DSH+SOC gives C8H5ClP4 (No. 2) a calculated band gap of 2.60 eV.
LAK gives HfPdBi (No. 189) a formation energy of 0.01 eV/atom.
LDA predicts that VPdSi (No. 62) has a density of states within about 0.4 eV of the Fermi level of 0.912 states/eV per atom, a spin polarisation near the Fermi level of 8.66 % and a largest spin moment on one atom of 0.226 μB.
HSE06 gives MgHgTe2 (No. 39) a formation energy of -0.65 eV/atom.